DFT results

Crystal; Space group; Method; Result
ScNiGa; Pnma; r²SCAN; ρλ figure of merit along the worst transport axis 24.3 ×10⁻¹⁶ Ω m²
rhombohedral Li2TiV3O8; R-3m; r2SCAN+U; "ρλ figure of merit along the worst transport axis 290 ×10⁻¹⁶ Ω m²; spin polarisation of the current 100 %"
V2Ni3Pd; Pmm2; r²SCAN; "ρλ figure of merit along the worst transport axis 29.4 ×10⁻¹⁶ Ω m²; spin polarisation of the current 2 %"
monoclinic Sc2Cr3Si4; P21/c; r²SCAN; "ρλ figure of merit along the worst transport axis 80.6 ×10⁻¹⁶ Ω m²; spin polarisation of the current -67 %"
tetragonal Mg2HfPt9; P4/mmm; r²SCAN; ρλ figure of merit along the worst transport axis 15.3 ×10⁻¹⁶ Ω m²
La3In4Ge; I4/mcm; r²SCAN; ρλ figure of merit along the worst transport axis 31.5 ×10⁻¹⁶ Ω m²
monoclinic Ni7In2GaAs2; C2/m; r²SCAN; ρλ figure of merit along the worst transport axis 28.4 ×10⁻¹⁶ Ω m²
orthorhombic Ni5PdAl6; Cmmm; r²SCAN; ρλ figure of merit along the worst transport axis 8.63 ×10⁻¹⁶ Ω m²
hexagonal Hf2S; P63/mmc; r²SCAN; ρλ figure of merit along the worst transport axis 26.4 ×10⁻¹⁶ Ω m²
orthorhombic Co5Rh; Amm2; r²SCAN; "ρλ figure of merit along the worst transport axis 10.2 ×10⁻¹⁶ Ω m²; spin polarisation of the current 48 %"
hexagonal La6FeIn2; P-62m; r²SCAN; ρλ figure of merit along the worst transport axis 78.3 ×10⁻¹⁶ Ω m²
orthorhombic Zn2Ga3Sn; Cmcm; r²SCAN; ρλ figure of merit along the worst transport axis 10.8 ×10⁻¹⁶ Ω m²